{"compound": "GeSi9", "space_group": "R3m", "method": "PBE", "volume [Å³ per atom]": 21}
{"compound": "GaBAs2", "space_group": "R3m", "system": "+1.5% biaxial strain in the (0001) plane", "method": "PET-OMAD-S (machine-learned potential)", "volume [Å³ per atom]": 18}